DFT results

Formula	Space group	Case	Functional	Bader charge on Fe [e]	Fe magnetic moment [μB]	Trace of the relaxation volume tensor [Å³]	Shortest Fe-Zr interatomic distance [Å]
ZrC	Fm-3m	Fe on C's site	DFT (r2SCAN)	-0.75	2.50	12.3	2.56